ωB97M-V//ωB97X-D3(BJ) predicts that the gas-phase dissociation ScH2(NH2) → ScH(NH2) + H (remark: not checked against measurements) has a bond dissociation energy at 0 K of 3.16 eV.
B2GP-PLYP-D3(BJ)//ωB97X-D3(BJ) predicts that cleavage of the SFBr–F bond in gas-phase SF2Br (remark: not checked against measurements) has a bond dissociation energy at 0 K of 2.05 eV.
r²SCAN-D4//ωB97X-D3(BJ) gives the gas-phase dissociation Te(NMe2)(OH) → Te(NMe2) + OH (remark: not checked against measurements) a bond dissociation energy at 0 K of 2.59 eV.
PBE0-D3(BJ)//ωB97X-D3(BJ) predicts that cleavage of the IrO–F bond in gas-phase IrOF (remark: not checked against measurements; a ground state's spin is unsure) has a bond dissociation energy at 0 K of 5.00 eV.
ωB97M-V//ωB97X-D3(BJ) gives the gas-phase dissociation V(NEtMe)2 → V(NEtMe) + NEtMe (remark: not checked against measurements) a bond dissociation energy at 0 K of 3.29 eV.
ωB97M-V//ωB97X-D3(BJ) gives the gas-phase dissociation AlCl2(OPh) → AlCl2 + OPh (remark: not checked against measurements) a bond dissociation energy at 0 K of 4.14 eV.
ωB97M-V//ωB97X-D3(BJ) predicts that cleavage of the SiH2Br–Cl bond in gas-phase SiH2ClBr (remark: not checked against measurements) has a bond dissociation energy at 0 K of 4.72 eV.
PBE0-D3(BJ)//ωB97X-D3(BJ) gives the gas-phase dissociation WCl5(NCMe) → WCl5 + MeCN (NCMe: acetonitrile) (remark: not checked against measurements) a bond dissociation energy at 0 K of 0.85 eV.